At the r²SCAN+rVV10 level, cubic SbPo in Fm-3m shows a total magnetic moment per atom of 0.0 Bohr magnetons per atom.